r2SCAN with spin–orbit coupling predicts that TiFeRhSn (F-43m) has a Fe orbital moment for magnetization along the c axis of 0.038 Bohr magnetons, a Rh orbital moment for magnetization along the c axis of 0.016 Bohr magnetons, a m_L(Fe) with spins along the a direction of 0.041 Bohr magnetons and a m_L(Rh) with spins along the a direction of 0.007 Bohr magnetons.